First-principles data

According to GGA-PBE, a PtNiSi2(010) slab in Pmn21, No. 31 (16.2 Å film) has a density of states within about 0.2 eV of the Fermi level of 0.412 states/eV per atom.